Computed values

| Crystal | System | Theory | Remark | Result |
|---|---|---|---|---|
| 3C-SiC | interstitial argon atom | HSE06 hybrid DFT | the carriers may be the host's own; a lower state may be missing; this method missed its lab check | transition level above valence band (+2/+1) 1.44 eV; transition level below conduction band (+2/+1) 0.79 eV; transition level above valence band (+1/0) 2.06 eV; transition level below conduction band (+1/0) 0.16 eV |
| amorphous oxide with a metal composition of In:Ga:Zn = 2:3:1 | O atom (bonded to 1 In and 2 Ga; 3.93 Å from the defect) at an O vacancy holding one H (charge +1; as H on metal; the missing O was bonded to 2 In and 1 Ga; nearest metals Ga at 1.7 Å, In at 2.1 Å, In at 3.3 Å, In at 3.5 Å and Ga at 3.6 Å) | r2SCAN meta-GGA | such values missed their lab check; a learned potential made the glass | quadrupole coupling C_Q of ¹⁷O 5.78 MHz; field-gradient asymmetry η 0.15 |
| clean W(110) | reaction Mo(NtBu)2(NMe2)2 → Mo(NtBu)2(NMe2)* + NMe2* (Mo(NtBu)2(NMe2)2 = bis(tert-butylimido)bis(dimethylamido)molybdenum) at a full inhibitor layer of butanethiol (bound by BuSH → C4H9* + S* + ½ H2; 2.7 per nm²), 1.48 nm² cell | r2SCAN+rVV10 | not checked against measurements; the inhibitors move aside, over an unknown barrier | reaction energy (from the separated reactants to the adsorbed products) 0.05 eV |
| wurtzite GaN with Lu on 33.3% of the cation sites | (0001) film at +3% biaxial strain, one quasi-random Ga32Lu16N48 cell | r2SCAN+rVV10 | not checked against measurements | lattice constant a 3.459 Å; lattice constant c 5.090 Å |
| α-cristobalite SiO2(101) with 4.9 single silanols per nm² | etch step (*O)Si(CH3)3 + H2O(g) → *OH + Si(CH3)3(OH)(g) (H2O breaking the last Si-O back bond), 1.63 nm² cell | r2SCAN+rVV10 | this method missed its lab check on barriers | activation barrier (from the adsorbed state) 1.70 eV; transition-state energy (relative to the separated reactants) 1.00 eV; reverse barrier (from the adsorbed products) 1.53 eV |
| bare anatase TiO2(101) | reaction Ti(OCH3)* + CH3OH(g) → Ti(OCH3)2* + H* (on O) at a top Ti atom (originally bonded to 5 O), 1.55 nm² cell | HSE06-D3(BJ)//r2SCAN+rVV10 | not checked against measurements | reaction energy of the ligand's uptake -1.21 eV |
| δ-ZnCl2 cut to expose its (100) plane | reaction Zn* + TMEDA(g) → Zn(TMEDA)* (TMEDA = tetramethylethylenediamine) at a top Zn atom (originally bonded to 4 Cl), 1.82 nm² cell | HSE06-D3(BJ)//r2SCAN+rVV10 | not checked against measurements | reaction energy of the ligand's uptake -1.01 eV |
| the gas-phase dissociative electron attachment e⁻ + LaBr2(NH2) → LaBr(NH2) + Br⁻ | - | PBE0-D3(BJ)//ωB97X-D3(BJ) | not checked against measurements | thermochemical threshold energy at 0 K 1.46 eV |
| hydrogenated amorphous carbon (a-C:H) with 36% H (modelled as C96H54) | one HF molecule | transition-state theory on r2SCAN on r2SCAN+rVV10 geometries | not checked against measurements; the glass is a bond-switching model; may hold only below about 10^2 Pa; uncertain by an order of magnitude or more; a real film may be far more permeable | log10 of the permeability in mol/(m s Pa) (dilute gas, 25 °C, median over 5 cells) -29.2 |
| clean Co(0001) | bis(cyclopentadienyl)cobalt adsorbed on a full inhibitor layer of acetylacetone (enol) (bound by Hacac → C5H7O2* + ½ H2; 2.7 per nm²), less one molecule per cell,, 1.47 nm² cell | r2SCAN+rVV10 | - | shortest distance from the molecule's C to the surface's Co 2.31 Å; height of the precursor's Co above the undisturbed layer's top heavy atom 1.1 Å; net Bader charge of the adsorbed molecule -0.03 e |
| the gas-phase reaction GeCl3(OtBu) → GeCl3(OH) + Me2C=CH2 | - | CCSD(T)//PBE0-D3(BJ) | not checked against measurements | reaction enthalpy at 298 K 64.5 kJ/mol |
| amorphous oxide with a metal composition of In:Ga:Zn = 2:1:2 | Zn atom (bonded to 4 O; 2.43 Å from the defect) at interstitial H (charge -1; as a hydroxyl; nearest metals Zn at 2.4 Å, Zn at 2.4 Å, Zn at 2.6 Å, In at 2.9 Å and In at 3.0 Å) | r2SCAN meta-GGA | such values missed their lab check; a learned potential made the glass; it may ionize in a larger cell; metals trap two of the electrons, and in HSE06 such forms are almost never as stable as charge +1; includes a lasting rearrangement of the glass | quadrupole coupling C_Q of ⁶⁷Zn -23.8 MHz; field-gradient asymmetry η 0.81 |
| bare Mo(110) | methoxo(methyl)bis(methylcyclopentadienyl)hafnium adsorbed, 1.12 nm² cell, gas at 10 Pa | transition-state theory on optB88-vdW//r2SCAN+rVV10 | not checked against measurements; crowded by its periodic images; the adsorbed molecule has a nearly broken bond | log10 of the equilibrium fractional coverage by the intact molecule, ignoring reactions (250 °C) 0.0 |
| the gas-phase reaction As(OMe)3 + NH3 → As(NH2)(OMe)2 + MeOH | - | transition-state theory on ωB97M-V//PBE0-D3(BJ) | not checked against measurements; the barrier from the reactants' complex may be much higher | log10 of the rate per molecule in s⁻¹ under 100 Pa of the co-reactant (200 °C) -12.9; log10 of the rate per molecule in s⁻¹ under 100 Pa of the co-reactant (300 °C) -10.3; log10 of the rate per molecule in s⁻¹ under 100 Pa of the co-reactant (400 °C) -8.4 |
| CHF2⁻ formation through loss of neutral CH3 in DEA to gaseous CH3CHF2 | parent molecule: 1,1-difluoroethane | r2SCAN-D4//ωB97X-D3(BJ) | not checked against measurements | thermochemical threshold energy at 0 K 3.29 eV |
| OH-terminated AlN(0001) with H2O replacing OH on one in four of the top Al atoms | - | r2SCAN on r2SCAN+rVV10 geometries | the slab has an unscreened polarization field; the surface is metastable, as it has a lower form | electronic dielectric constant (in the middle of a thin slab, along its normal) 4.3 |
| the gas-phase dissociative electron attachment e⁻ + MoCp2(NH2) → MoCp(NH2)⁻ + Cp | - | r2SCAN-D4//ωB97X-D3(BJ) | not checked against measurements | thermochemical threshold energy at 0 K 3.01 eV |
| H2PO4⁻-promoted Si–O bond hydrolysis of the SiO2 cluster model Si(OSiH3)(OH)2-OSiH3 in water | 3 further explicit waters, etchant at 1 mol/L, associative path | r2SCAN-D4/SMD//B3LYP-D4 | this method missed its lab check; the change with temperature is unreliable | log10 of the Eyring rate per bond in s⁻¹ (80 °C, 1 mol/L of etchant) 2.9; log10 of the Eyring rate per bond in s⁻¹ (160 °C, 1 mol/L of etchant) 2.8 |
| amorphous InGaZnO4 of low density (4.75 g/cm³) | In atom (bonded to 5 O; to 6 O without the defect; 2.61 Å from the defect) at interstitial H (charge -1; as a hydroxyl; nearest metals Zn at 2.5 Å, In at 2.6 Å, Zn at 2.6 Å, In at 3.0 Å and Zn at 3.0 Å) | r2SCAN meta-GGA | such values missed their lab check, which had only other elements; a learned potential made the glass; it may ionize in a larger cell; metals trap two of the electrons, and in HSE06 such forms are almost never as stable as charge +1 | quadrupole coupling C_Q of ¹¹⁵In -245 MHz; field-gradient asymmetry η 0.70 |
| pristine (110) surface of NiAl | reaction Hf(NMe2)4 → C8H23HfN4* + H* (by C-H scission; Hf(NMe2)4 = tetrakis(dimethylamido)hafnium) at a full inhibitor layer of aniline (bound by aniline → C6H6N* + ½ H2; 4.3 per nm²), less one molecule per cell,, 0.92 nm² cell | r2SCAN+rVV10 | - | Bader charge of the reacting Al atom at the transition state 1.63 e; Bader charge of the reacting C atom at the transition state 0.50 e; Bader charge of the reacting H atom at the transition state -0.27 e |
| the B20 CoSi(001) / about 10 Å of melt-quenched TiN / B20 CoSi(001) junction | the lowest in energy of 3 small samples, listed from the bottom up, close-packed rows parallel | PBEsol + Landauer transport | the same calculation in r2SCAN missed its lab check on sharp joins of pure metals; a learned potential made the glass; the film is partly ordered; sensitive to the cell, as the crystal has few channels; its magnetic state is unsure | specific resistance of one spin channel alone (spin up) 115 fΩ m²; specific resistance of one spin channel alone (spin down) 115 fΩ m² |
| the gas-phase dissociative ionization e⁻ + SiMe3(CH2tBu) → SiMe2(CH2tBu)⁺ + CH3 + 2 e⁻ | - | B2GP-PLYP-D3(BJ)//ωB97X-D3(BJ) | not checked against measurements | thermochemical threshold energy at 0 K 9.68 eV |
| gaseous ZnMe(nBu) | name: butyl(methyl)zinc | ωB97M-V//ωB97X-D3(BJ) | - | vertical ionization energy 8.92 eV |
| N_ad on Ir(211) | - | rev-vdW-DF2 | - | shortest bond from adsorbate N to surface Ir 1.84 Å |